Computed values

According to r2SCAN meta-GGA, hexagonal BaH2 has a net magnetic moment of 0.00 μB/atom.
At the rev-vdW-DF2 level, MgBeBr4 (space group Cmcm) shows a net magnetic moment of 0.00 μB/atom.
According to HSE06 hybrid DFT, CuPt-ordered InGaAs2 has a net magnetic moment of 0.00 μB/atom.
At the r2SCAN meta-GGA level, CsLuO2 (space group No. 152) shows a net magnetic moment of 0.00 μB/atom.